Compound & Space group & System & Functional & Result \\
\hline
Ga8Te5Se3 & Pm, monoclinic & - & r2SCAN+D3(BJ) & formation energy per atom -0.50 eV atom⁻¹ \\
PdNi2P & Cmcm & (001) surface, 9.7 Å film & PET-OMat-S (machine-learned potential) & surface energy 1.79 J/m2 \\